Simulation summary

hybrid DFT (HSE06) gives thallium niobate (TlNbO3) (No. 227) a calculated smallest direct band-gap energy Eg,dir of 1.98 eV, a calculated band-gap energy (incl. SOC) of 0.94 eV, a density ρ of 7.61 g/cm^3 and an energy relative to the most stable decomposition products of 42 meV atom⁻¹. r2SCAN+U gives Ca2Tm2Cu5O10 (No. 14) (remark: 4f levels left out) a calculated smallest direct band-gap energy Eg,dir of 1.85 eV. hybrid DFT (HSE06) gives LiBiSiS4 (No. 125) a calculated smallest direct band-gap energy Eg,dir of 2.01 eV. hybrid DFT (HSE06) gives ordered In0.25Al0.75N (No. 186) a calculated smallest direct band-gap energy Eg,dir of 3.99 eV, a calculated band-gap energy (incl. SOC) of 3.98 eV, a density ρ of 4.55 g/cm^3 and an energy relative to the most stable decomposition products of 58 meV atom⁻¹. hybrid DFT (HSE06) gives BeCr2S4 (Fd-3m) a calculated smallest direct band-gap energy Eg,dir of 2.31 eV. hybrid DFT (HSE06) predicts that K5AlO4 (No. 29) has a calculated smallest direct band-gap energy Eg,dir of 3.77 eV. hybrid DFT (HSE06) gives ordered CdGeAs0.5P1.5 (No. 5) a calculated smallest direct band-gap energy Eg,dir of 1.35 eV. hybrid DFT (HSE06) gives GaCCl6F (P-1) a calculated smallest direct band-gap energy Eg,dir of 6.03 eV. hybrid DFT (HSE06) predicts that ZrTeSe2 (No. 62) has a calculated smallest direct band-gap energy Eg,dir of 0.78 eV and a calculated band-gap energy (incl. SOC) of 0.55 eV. hybrid DFT (HSE06) gives BeGeSb2 (No. 122) a calculated smallest direct band-gap energy Eg,dir of 0.93 eV. hybrid DFT (HSE06) gives BeGe4O9 (No. 11) a calculated smallest direct band-gap energy Eg,dir of 4.41 eV, a calculated band-gap energy (incl. SOC) of 4.41 eV, a density ρ of 5.73 g/cm^3 and an energy relative to the most stable decomposition products of 26 meV atom⁻¹. r2SCANh predicts that LaNb3O6 (No. 182) has a calculated smallest direct band-gap energy Eg,dir of 2.35 eV, a calculated band-gap energy (incl. SOC) of 2.11 eV, a density ρ of 6.30 g/cm^3 and an energy relative to the most stable decomposition products of 5 meV atom⁻¹.